Calculated properties

harmonic transition-state theory on rev-vdW-DF2 gives the reaction cyclo[C(C(C)(CH2))CCC(CH2)CHCH]* → cyclo[C(CH2)CCCCHCH]* + CH2CC* on Ru(10-15) (remark: this method missed its lab check on barriers) a log10(k1/s⁻¹), forward step, T = 200 °C of -1.6, a log10(k1/s⁻¹), forward step, T = 300 °C of 1.1, a log10(k1/s⁻¹), forward step, T = 400 °C of 2.9 and a log10 kb (s⁻¹ per site, unit coverages) at 300 °C of 4.6.
transition-state theory on optB88-vdW//r2SCAN+rVV10 predicts that the reaction [C4H9S]* + Hf(NMe2)4 → NMe2* + [C4H9S]Hf(NMe2)3 (Hf(NMe2)4 = tetrakis(dimethylamido)hafnium) at a full inhibitor layer of butanethiol (bound by BuSH + OH* → C4H9S* + H2O; 3.1 per nm²) on amorphous Ta2O5 surface with an OH density of 4.7 nm⁻² (1.27 nm² cell, gas at 10 Pa) (remark: not checked against measurements; no saddle was found; one patch of a glass that a learned potential made; the products lie above the transition state; the slab has a lower form; with estimated vibrations) has a log10 of the reactive sticking coefficient at 250 °C of -1.0.
a mean-field microkinetic model on r2SCAN+rVV10//rev-vdW-DF2 (worse than guessing on published processes) gives thermal ALD of TaSi2 on Si-terminated TaSi2(10-12) from TaF5, then Si3H8 (doses: 10 Pa for 2 s then 100 Pa for 10 s, with 5 s purges) (remark: this model missed its lab check; some by-products' volatility is assumed; saturation is unsure, as dense layers rebuild the surface; self-limited growth) a net number of Si atoms deposited per unit area per cycle at 200 °C of 2.3 atoms/nm² and a net number of Ta atoms deposited per unit area per cycle at 200 °C of 1.2 atoms/nm².
optB88-vdW//rev-vdW-DF2 predicts that atomic P adlayer on Ir(111) (1.03 nm² cell) has an adsorbate formation energy averaged over the layer, 13.6 nm⁻², with chemical potentials set by PH3(g) and H2(g) of -1.12 eV, an adsorbate formation energy averaged over the layer, 15.5 nm⁻², with chemical potentials set by PH3(g) and H2(g) of -0.91 eV and an adsorbate formation energy averaged over the layer, 17.4 nm⁻², with chemical potentials set by PH3(g) and H2(g) of -0.69 eV.
HSE06-D3(BJ)//r2SCAN+rVV10 gives the etch step (*Si)2(*SiH)SiF + HF(g) → (*Si)(*SiH)SiF2 + *SiH (HF breaking the Si-Si back bond; biaxially strained by -2%) on Si(100)-(2×1), with one H on each dimer atom (1.14 nm² cell) (remark: r2SCAN+rVV10 missed its lab check on barriers) an energy barrier from the adsorbed reactants to the transition state of 1.76 eV, a transition-state energy minus the sum of the isolated reactant energies of 1.44 eV and a backward activation energy Ea,b of 2.00 eV.
r2SCAN+rVV10 gives cubic zinc-blende AlN with 33.3% of the cations substituted by Zn and 16.7% by V (stress-free, one quasi-random Al24Zn16V8N48 cell) an average QTAIM atomic charge of Al of 2.49 e, an average QTAIM atomic charge of V of 1.96 e, an average QTAIM atomic charge of Zn of 1.10 e and an average QTAIM atomic charge of N of -1.94 e.
PBE0-D3(BJ) predicts that gaseous Ir(acac)(CO)2 (acac: acetylacetonato) has a r(Ir-O) between the central atom and the ligand of 2.024 Å, a r(Ir-C) between the central atom and the ligand of 1.832 Å, an intrinsic atomic orbital (IAO) charge of the central Ir atom of 0.55 e and a QTAIM charge on the central Ir of 0.84 e.
r2SCAN with semicore states predicts that a Ga atom (bonded to 4 O at 1.80 to 1.88 Å) (the higher in coupling of 2 such) in amorphous In-Ga-Zn oxide (In:Ga:Zn = 1:3:2) (defect-free, quenched sample 5) (remark: such values missed their lab check; a learned potential made the glass) has a ⁷¹Ga C_Q of 18.8 MHz.
ωB97M-V/C-PCM//B3LYP-D4 gives the aqueous cleavage of the Ti-O bond of Ti(OH)3-OTi(OH)3 (a cluster model of TiO2) by H2O2 (keeping its O-O bond) (3 further explicit waters, etchant at 1 mol/L, a path on which the metal first binds the new group) (remark: this method missed its lab check; the metal has fewer neighbors than in many solids, so may react far more easily than its film; the metal may hold too few waters; ωB97M-V's barriers on metals are below measured ones; forms with a further bridge, which can be much lower, were left out) a ΔG‡ at 25 °C (maximum rise in G from the reactants or any prior minimum) of 62.9 kJ mol⁻¹ and a log10 of the Eyring rate constant per bond (s⁻¹) at 25 °C and 1 M etchant of 1.8.
r2SCAN predicts that an In atom (bonded to 6 O; 2.67 Å from the defect) at interstitial H (charge -1; as a hydroxyl; nearest metals In at 2.6 Å, In at 2.7 Å, In at 3.0 Å, In at 3.1 Å and In at 3.2 Å) in In2O3 (amorphous) (remark: not checked against measurements; a learned potential made the glass; it may ionize in a larger cell; metals trap two of the electrons, and in HSE06 such forms are almost never as stable as charge +1; includes a lasting rearrangement of the glass; without the cell's charged background, about 0.2 eV higher per unit of positive charge; with the core hole its sign may differ) has an initial-state contribution to the In 1s binding energy shift from the average over In atoms in the defect-free film of 0.12 eV and an In 1s binding energy shift without final-state effects, relative to the same atom in the absence of the defect of 0.29 eV.
HSE06 predicts that the (011) twin plane in monoclinic ZrO2 (remark: not checked against measurements; may depend on the cell's size) has a grain-boundary energy, γGB of 0.661 J/m².
one-shot HSE06 on r2SCAN+rVV10 orbitals and geometries predicts that a free-standing (010) slab of nonpolar orthorhombic (Pbcn) Hf0.5Zr0.5O2 with 8 cation layers (indexed on a 4.9 × 5.7 × 5.2 Å cell, Hf and Zr in alternate planes, bare) (remark: not checked against measurements; the k-mesh can miss a band edge) has an electron affinity from the bulk band edge for the surface with the higher vacuum level of 2.43 eV and a χ (bulk CBM, lower-E_vac side) of 1.95 eV.
ωB97M-V//r2SCAN+rVV10 gives N2 adsorbed on hydroxylated bixbyite Y2O3(111), with 3.1 bridging OH per nm² (coverage 0.52 per nm², intact) (remark: not checked against measurements) an adsorption energy E_ads (negative = exothermic) of -0.25 eV.
LAK on r2SCAN geometries predicts that an O atom (neighbours Zn at 2.00 Å (which has 4 O), Zn at 2.03 Å (5 O), Zn at 2.04 Å (4 O), In at 2.19 Å (5 O); 2.38 Å from the defect) with the most spin in its sphere at interstitial H (charge 0; as H on metal; nearest metals Zn at 1.7 Å, Zn at 1.8 Å, Zn at 2.5 Å, Zn at 3.1 Å and In at 3.3 Å) in In-Zn-O in the amorphous phase (In:Zn at. ratio 1:2) (remark: a learned potential made the glass; the structure isn't a minimum in HSE06; this form is never the stable one in HSE06) has a local s spin magnetization inside the PAW sphere of 0.004 electrons and an α minus β p-electron population in the atom's PAW sphere of 0.160 electrons.
HSE06 on r2SCAN+rVV10 geometries predicts that a 5-layer stack of WS2 in AbA CaC AbA BcB CaC stacking (sites lettered from the bottom, anions in capitals) (remark: not checked against measurements) has a CBM at K vs. vacuum (top surface) of -3.949 eV, a fraction of the CBM state localized on layer 1 from the bottom of 0.00 %, a fraction of the CBM state localized on layer 2 from the bottom of 100 %, a fraction of the CBM state localized on layer 3 from the bottom of 0.00 %, a fraction of the CBM state localized on layer 4 from the bottom of 0.00 % and a fraction of the CBM state localized on layer 5 from the bottom of 0.00 %.
r2SCAN-D4//PBE0-D3(BJ) predicts that the gas-phase reaction Ge2H6 + NH3 → GeH2(GeH3)(NH2) + H2 (remark: not checked against measurements; the barrier from the reactants' complex may be much higher) has an enthalpy of activation, ΔH‡, at T = 298 K for a single step, with separated reactants as the zero of enthalpy of 187.0 kJ mol⁻¹.
harmonic transition-state theory on RPBE//rev-vdW-DF2 gives the reaction Ta(HBr)N* → TaN* + HBr* on N-terminated ε-TaN(10-11) (remark: further bonds break past the saddle) a log10(k1/s⁻¹), forward step, T = 200 °C of 2.2, a log10(k1/s⁻¹), forward step, T = 300 °C of 4.0, a log10(k1/s⁻¹), forward step, T = 400 °C of 5.3 and a log10 kb (s⁻¹ per site, unit coverages) at 300 °C of 3.0.
PBEsol ΔSCF on r2SCAN geometries gives P-site S (S_P) in indium(III) phosphide (InP) (charge +1, atom: P with 4 In at 2.54 to 2.58 Å, 4.2 Å from the defect) (remark: such values missed their lab check, which had only other elements; one k-point can split like atoms by about 0.3 eV) a P 2p XPS chemical shift relative to the defect-free host of 0.27 eV.
rev-vdW-DF2//r2SCAN+rVV10 gives (tert-butyl)(dimethylamino)dimethylsilane adsorbed on amorphous HfO2 with 6.7 OH per nm² (1.19 nm² cell) (remark: not checked against measurements; one patch of a glass that a learned potential made) a molecular adsorption energy, E(surface + molecule) − E(surface) − E(molecule) of -0.97 eV.
r2SCAN predicts that (Sc, Nb):HfO2, antipolar orthorhombic Pbca, Sc/(all cations) = 12.5%, Nb/(all cations) = 12.5% (stress-free, one quasi-random Hf24Sc4Nb4O64 cell) (remark: not checked against measurements) has a pseudocubic lattice parameter, shortest axis of 4.981 Å, a middle pseudocubic lattice parameter of 5.046 Å and a longest pseudocubic lattice constant of 5.209 Å.
r2SCAN ΔSCF on r2SCAN+rVV10 geometries predicts that an Al atom (bonded to 3 Cl, and to F of the surface) of intact adsorbed AlCl3 on low-cristobalite SiO2(101) with surface fluorine at an areal density of 4.9 nm⁻² (coverage 0.61 per nm²) (remark: not checked against measurements) has an Al 2p3/2 CLS relative to Al coordinated to 3 Cl in an isolated AlCl3 molecule of -1.08 eV, an initial-state Al 2p3/2 chemical shift referenced to Al bonded to 3 Cl atoms in the free AlCl3 molecule of -0.45 eV and an Al 2p3/2 final-state shift (screening part only) vs. Al bonded to 3 Cl in AlCl3(g) of -0.63 eV.
B3LYP-D4/C-PCM with 12 explicit outer waters gives [Ce(OH)(H2O)7]3+ in water (dodecahedral, singlet) a mean Ce–O(hydroxido) bond length of 2.075 Å, a mean bond length ⟨Ce–Ow⟩ of 2.490 Å, a mean number of hydrogen bonds accepted from the solute by outer-shell water molecules of 13.5 and an average number of solute–outer water hydrogen bonds with the solute as acceptor of 2.
PBE0-D3(BJ)/SMD//B3LYP-D4 gives aqueous Ti-O scission with HCl as the etching species (Ti(OH)3-OTi(OH)3 cluster for TiO2) (3 further explicit waters, etchant at 1 mol/L, its parts already together, a path on which the metal first binds the new group) (remark: this method missed its lab check; the metal has fewer neighbors than in many solids, so may react far more easily than its film; the metal may hold too few waters; ωB97M-V's barriers on metals are below measured ones; forms with a further bridge, which can be much lower, were left out) a ΔG‡ at 25 °C (maximum rise in G from the reactants or any prior minimum) of 52.1 kJ mol⁻¹ and a per-bond log10 TST rate (rate in s⁻¹) for 1 M preassociated etchant at T = 25 °C of 3.7.
ωB97M-V//ωB97X-D3(BJ) gives the gas-phase reaction Hf(N(CH3)2)3Cp + C6H5OH → Hf(OC6H5)(N(CH3)2)3 + CpH (second reactant: a molecular model of a phenolic hydroxyl; surface modeled: an oxidised carbon mask, or a resist) (remark: not checked against measurements) a heat of reaction ΔH at 298 K of 4.6 kJ mol⁻¹, a reaction Gibbs free energy (T = 100 °C, p = 1 bar) of -0.2 kJ mol⁻¹, a reaction Gibbs free energy (T = 200 °C, p = 1 bar) of 0.0 kJ mol⁻¹, a reaction Gibbs free energy (T = 300 °C, p = 1 bar) of 0.5 kJ mol⁻¹ and a reaction Gibbs free energy (T = 400 °C, p = 1 bar) of 1.2 kJ mol⁻¹.
HSE06 ΔSCF on r2SCAN geometries gives an In atom (neighbours O at 2.09, 2.17, 2.19, 2.20 and 2.20 Å; nearest metal Zn at 2.89 Å; 2.5 Å from the defect) at an O vacancy (charge +2; the missing O was bonded to 2 In and 1 Ga; nearest metals Ga at 2.4 Å, In at 2.5 Å, In at 2.5 Å, Ga at 3.0 Å and Zn at 3.1 Å) in InGaZnO4 (amorphous) (remark: not checked against measurements; a learned potential made the glass; without the cell's charged background, about 0.2 eV higher per unit of positive charge) a ΔEB(In 3d) with respect to the pristine-film In average of 0.47 eV.
LAK on r2SCAN geometries gives an In atom (bonded to 6 O at 2.08 to 2.35 Å) in In-Ga-Zn oxide (amorphous, 10:1:1 metal atomic ratio) (defect-free, quenched sample 4) (remark: such values missed their lab check, which had only other elements; a learned potential made the glass) an indium-115 quadrupolar coupling C_Q of -223 MHz.
transition-state theory on optB88-vdW//r2SCAN+rVV10 predicts that dicarbonyl(methylcyclopentadienyl)(nitrosyl)molybdenum adsorbed on a full inhibitor layer of acetic acid (bound by AcOH + OH* → C2H3O2* + H2O; 5.4 per nm²), less one molecule per cell, on amorphous Al2O3 surface with an OH density of 7.2 nm⁻² (1.11 nm² cell, gas at 10 Pa) (remark: not checked against measurements; one patch of a glass that a learned potential made; the reference layer relaxed to a lower form; the slab has a lower form; with estimated vibrations) has a log10 of the fractional coverage of physisorbed or chemisorbed intact molecules in equilibrium with the gas at 250 °C, not counting reactions of -3.8.
LAK on r2SCAN geometries predicts that an O atom (bonded to 4 In; 3.49 Å from the defect) at interstitial H (charge -1; as H on metal; nearest metals Zn at 1.6 Å, In at 2.1 Å, In at 3.1 Å, In at 3.6 Å and Zn at 3.6 Å) in In-Zn-O in the amorphous phase (In:Zn at. ratio 2:1) (remark: such values missed their lab check; a learned potential made the glass; usually not the lowest form at this charge; the sign means little, as η is near 1) has a ¹⁷O C_Q of 1.99 MHz.
HSE06 on r2SCAN geometries gives a Zn atom (neighbours O at 1.98, 2.03, 2.05, 2.12 and 2.27 Å; H at 1.72 Å; nearest metal Zn at 2.73 Å; 1.72 Å from the defect) at interstitial H (charge 0; as H on metal; nearest metals Zn at 1.7 Å, Ga at 1.9 Å, Ga at 2.7 Å, Zn at 2.9 Å and Ga at 2.9 Å) in amorphous Ga-Zn oxide (Ga:Zn = 1:2) (remark: a learned potential made the glass; the structure isn't a minimum in HSE06; the isotropic part lacks core polarization; this form is never the stable one in HSE06) an isotropic ⁶⁷Zn hyperfine coupling constant of -34.5 MHz, a smallest-magnitude principal component of the zinc-67 hyperfine interaction of -19.1 MHz, a principal value of A(⁶⁷Zn) with the second-largest magnitude of -37.3 MHz and a largest-magnitude principal value of the ⁶⁷Zn hyperfine tensor of -47.2 MHz.
transition-state theory with Eckart tunneling on PBE0-D3(BJ)//ωB97X-D3(BJ) gives the formation of Pt(C2H5)(CH3)2I from Pt(CH3)2 and CH3CH2I by gas-phase oxidative addition (remark: the same calculation in ωB97M-V missed its lab check on rates; overstated, as the saddle lies below the reactants; may be far slower at low pressure; backside and radical paths weren't searched) a log₁₀ of the rate coefficient in cm³ molecule⁻¹ s⁻¹ at 100 °C in the high-pressure limit of -12.2, a log₁₀ of the rate coefficient in cm³ molecule⁻¹ s⁻¹ at 200 °C in the high-pressure limit of -12.8, a log₁₀ of the rate coefficient in cm³ molecule⁻¹ s⁻¹ at 300 °C in the high-pressure limit of -13.2 and a log₁₀ of the rate coefficient in cm³ molecule⁻¹ s⁻¹ at 400 °C in the high-pressure limit of -13.4.
r2SCAN gives an O atom (bonded to 4 In; 3.88 Å from the defect) at an O vacancy holding two H (charge +2; as one H on metal and a hydroxyl; the missing O was bonded to 4 In; nearest metals In at 2.1 Å, In at 2.3 Å, In at 2.6 Å, In at 2.6 Å and In at 3.3 Å) in In-Ga-Zn oxide (amorphous, 4:2:3 metal atomic ratio) (remark: not checked against measurements; a learned potential made the glass; without the cell's charged background, about 0.2 eV higher per unit of positive charge; with the core hole its sign may differ) an initial-state contribution to the O 1s binding energy shift from the average over O atoms in the defect-free film of -0.03 eV and an O 1s binding energy shift without final-state effects, relative to the same atom in the absence of the defect of 0.11 eV.
r2SCAN with semicore states gives a Zn atom (bonded to 4 O at 1.95 to 2.04 Å) in In-Ga-Zn oxide (amorphous, 3:1:2 metal atomic ratio) (defect-free, quenched sample 5) (remark: such values missed their lab check; a learned potential made the glass) a zinc-67 quadrupolar coupling C_Q of 14.7 MHz.